LaAg2 (Imma), (011) surface, ending in LaAg over Ag
functional: DFT-r2SCAN
work function: 2.98 eV

ZrO2, diffusion of interstitial C, monoclinic, +4 charge state
functional: DFT-r2SCAN
remark: this method missed its lab check
migration barrier (along [0 0 1]): 0.80 eV

Pd5TlAs (P4/mmm), (100) surface, ending in Pd3As over Pd2Tl and, on the other side, ending in Pd2Tl over Pd3As
functional: DFT-r2SCAN
mean surface energy: 1.27 J/m²
mean tensile surface stress averaged over directions: 1.4 N/m

AlN, V_N migration, wurtzite, +3 charge state
functional: RPA+ on HSE06's orbitals
remark: not checked against measurements
migration barrier (one hop, over the second shortest distance, 3.11 Å): 3.05 eV

P2S7 (P2_1/c, #14), Br dopant on a S site, on the 4e position, fractional coordinates 0.45, 0.1, 0.62
functional: r2SCAN+rVV10 with HSE06 band edges
zero phonon line (hole capture at charge 0): 1.56 eV
relaxation energy (hole capture at charge 0): 1.04 eV
mean phonon energy (hole capture at charge 0): 19 meV
lower bound on the Huang Rhys factor (hole capture at charge 0): 54.6
classical barrier to nonradiative capture (hole capture at charge 0): 0.07 eV

Si2Se (010) (Cmcm, #63), Se-terminated, with Si beneath
functional: r2SCAN+rVV10
surface energy: 0.15 J/m2

Li4TaO5 (I4/m), (110) surface, ending in Li over O
functional: DFT-r2SCAN
work function: 6.16 eV

zinc-blende Si0.5Ge0.5, P dopant on a Ge site complexed with a B dopant on a Si site, ordered mixed crystal
functional: DFT-HSE06
remark: B_Si–P_Ge(0) can rearrange into a lower defect; B_Si(-1) can rearrange into a lower defect
binding energy (positive if they attract) (B_Si(-1) + P_Ge(+1) → B_Si–P_Ge(0)): 0.32 eV

AlInMgTe4 (I-4, #82), Si dopant on an Al site, at the allowed chemical potentials that minimize its formation energy
functional: r2SCAN+rVV10 with HSE06 band edges
formation energy with Fermi level at valence band top (charge +1): -0.38 eV
formation energy with Fermi level at valence band top (charge -1): 3.22 eV

Ca2TiSnSi2O10 (P-1), Ca vacancy
functional: r2SCAN with HSE06 band edges
zero phonon line (electron capture at charge -1): 3.21 eV
relaxation energy (electron capture at charge -1): 1.56 eV
mean phonon energy (electron capture at charge -1): 64 meV
lower bound on the Huang Rhys factor (electron capture at charge -1): 24.3
classical barrier to nonradiative capture (electron capture at charge -1): 0.44 eV
emission peak if radiative (electron capture at charge -1): 1.65 eV

Ga2SrO4 (P2_1/c, #14), O self-interstitial, at the allowed chemical potentials that minimize its formation energy
functional: r2SCAN with HSE06 band edges
remark: further charges may be stable
formation energy with Fermi level in mid gap: 2.17 eV

PtRu5 (0001) (P-62m, #189), Ru2Pt-terminated, with 3 Ru beneath
functional: DFT-r2SCAN
work function: 5.21 eV